DFT results

We ran PBEsol ΔSCF on r2SCAN+rVV10 geometries on a surface Ta atom (bonded to 5 N, and to Cl of the adsorbate; 0.6 Å below the adsorbate-free surface's top heavy atom; one of 2 alike) beside intact adsorbed BCl3 on bare cubic TaN(100), distorted (coverage 0.65 per nm²) (remark: its lab check passed, but had no case like this; the thin slab distorts; the surface is metastable, as it has a lower form; the slab is probably too thin, so it may be 0.4 eV off; a bond of the surface opens) and found that its core-level Ta 4f7/2 binding-energy shift (relative to the substrate's own line) is -0.18 eV.
We ran HSE06 ΔSCF on r2SCAN+rVV10 geometries on a Ta atom (bonded to 5 Cl, and to Ge of the surface) of intact adsorbed TaCl5 on clean Ge(100)-p(2×2) surface with asymmetric dimers (θ = 0.78 nm⁻²) (remark: not checked against measurements; less sure, as electrons probably drifted into a level that the hole pulls down; less sure for a transition metal in a compound) and found that its core-level Ta 4f7/2 binding-energy shift (relative to Ta bonded to 5 Cl in gaseous TaCl5) is -3.23 eV.